First-principles data

r²SCAN+U run on Na14Mn2O9 [No. 147] finished: hole effective density of states (Nv) at 300 K = 2.5e+21 per cm³, energy separation to the next valence band of the same spin = 0.00 eV, ΔE to VB top of opposite spin = 1.21 eV
r²SCAN run on Gd3CuSiS7 [No. 173] finished: hole effective density of states (Nv) at 300 K = 6.9e+19 per cm³, energy separation to the next valence band of the same spin = 0.00 eV, ΔE to VB top of opposite spin = 0.04 eV
r²SCAN+U run on CsGdCoO3 [Cmcm] finished: hole effective density of states (Nv) at 300 K = 1.1e+20 per cm³, energy separation to the next valence band of the same spin = 0.29 eV, ΔE to VB top of opposite spin = 0.54 eV
r²SCAN run on Er3CrS6 [Pnnm] finished: hole effective density of states (Nv) at 300 K = 1.5e+19 per cm³, energy separation to the next valence band of the same spin = 0.00 eV, ΔE to VB top of opposite spin = 0.02 eV
r²SCAN run on Li4ScPu3Se8 [No. 166] finished: hole effective density of states (Nv) at 300 K = 2e+21 per cm³, energy separation to the next valence band of the same spin = 0.00 eV, ΔE to VB top of opposite spin = 1.12 eV
r²SCAN+rVV10 run on CuN4H12I4 [C2/m] finished: hole effective density of states (Nv) at 300 K = 9e+19 per cm³, energy separation to the next valence band of the same spin = 0.15 eV, ΔE to VB top of opposite spin = 0.05 eV
r²SCAN+U run on ZnV3O7 [No. 62] finished: hole effective density of states (Nv) at 300 K = 1.4e+21 per cm³, energy separation to the next valence band of the same spin = 0.00 eV, ΔE to VB top of opposite spin = 1.88 eV
r²SCAN+U run on MgTiW(PO4)3 [No. 9] finished: hole effective density of states (Nv) at 300 K = 1e+21 per cm³, energy separation to the next valence band of the same spin = 0.00 eV, ΔE to VB top of opposite spin = 0.85 eV
r²SCAN run on Sr2NpVO6 [No. 14] finished: hole effective density of states (Nv) at 300 K = 5.8e+19 per cm³, energy separation to the next valence band of the same spin = 0.00 eV, ΔE to VB top of opposite spin = 2.69 eV
r²SCAN run on Fr3AmF8 [I4/mmm] finished: hole effective density of states (Nv) at 300 K = 6e+20 per cm³, energy separation to the next valence band of the same spin = 0.49 eV, ΔE to VB top of opposite spin = 0.72 eV
r²SCAN+rVV10 run on Ce4O4Br3Cl [No. 38] finished: hole effective density of states (Nv) at 300 K = 8.2e+20 per cm³, energy separation to the next valence band of the same spin = 0.02 eV
r²SCAN run on alpha-silver(II) sulfate [No. 15] finished: hole effective density of states (Nv) at 300 K = 1.3e+20 per cm³, energy separation to the next valence band of the same spin = 0.04 eV, ΔE to VB top of opposite spin = 0.01 eV
r²SCAN run on Pa2NpO7 [No. 166] finished: hole effective density of states (Nv) at 300 K = 1.3e+21 per cm³, energy separation to the next valence band of the same spin = 0.00 eV, ΔE to VB top of opposite spin = 1.33 eV
r²SCAN+U run on Li5NiMn2O8 [No. 12] finished: hole effective density of states (Nv) at 300 K = 2.9e+19 per cm³, energy separation to the next valence band of the same spin = 0.03 eV, ΔE to VB top of opposite spin = 0.15 eV
r²SCAN run on Li2NpPuS4 [P2/m] finished: hole effective density of states (Nv) at 300 K = 3.6e+19 per cm³, energy separation to the next valence band of the same spin = 0.37 eV, ΔE to VB top of opposite spin = 2.22 eV
r²SCAN run on Nd6TcO12 [No. 148] finished: hole effective density of states (Nv) at 300 K = 1.1e+21 per cm³, energy separation to the next valence band of the same spin = 0.97 eV, ΔE to VB top of opposite spin = 1.03 eV
r²SCAN+U run on Mg2MnPuO6 [No. 146] finished: hole effective density of states (Nv) at 300 K = 4.2e+20 per cm³, energy separation to the next valence band of the same spin = 0.14 eV, ΔE to VB top of opposite spin = 1.58 eV
r²SCAN+U run on CaVO3 [No. 2] finished: hole effective density of states (Nv) at 300 K = 3.3e+20 per cm³, energy separation to the next valence band of the same spin = 0.03 eV, ΔE to VB top of opposite spin = 1.75 eV
r²SCAN+rVV10 run on Rb2AmBr6 [No. 12] finished: hole effective density of states (Nv) at 300 K = 5.5e+19 per cm³, energy separation to the next valence band of the same spin = 0.20 eV, ΔE to VB top of opposite spin = 0.37 eV
r²SCAN+U run on InAlCr2O6 [No. 146] finished: hole effective density of states (Nv) at 300 K = 1.4e+21 per cm³, energy separation to the next valence band of the same spin = 0.01 eV, ΔE to VB top of opposite spin = 1.22 eV
r²SCAN+rVV10 run on CsBePuS3 [No. 11] finished: hole effective density of states (Nv) at 300 K = 4.1e+20 per cm³, energy separation to the next valence band of the same spin = 0.00 eV, ΔE to VB top of opposite spin = 1.81 eV
r²SCAN+U run on NaLiMn(CO3)(PO4) [No. 4] finished: hole effective density of states (Nv) at 300 K = 5.9e+20 per cm³, energy separation to the next valence band of the same spin = 0.00 eV, ΔE to VB top of opposite spin = 0.79 eV
r²SCAN run on GaGeV8S16 [No. 115] finished: hole effective density of states (Nv) at 300 K = 1.1e+20 per cm³, energy separation to the next valence band of the same spin = 0.11 eV, ΔE to VB top of opposite spin = 0.13 eV
r²SCAN+U run on CaNi(CO3)2 [No. 148] finished: hole effective density of states (Nv) at 300 K = 1.8e+20 per cm³, energy separation to the next valence band of the same spin = 0.28 eV, ΔE to VB top of opposite spin = 0.45 eV